r2SCAN+U gives the VHfO₄ (110) surface [I4₁md] (terminated by O over O and HfV) an E − E_VBM of occupied surface states of 0.44 eV and an isotropic surface stress f (tensile positive) of 0.5 N/m.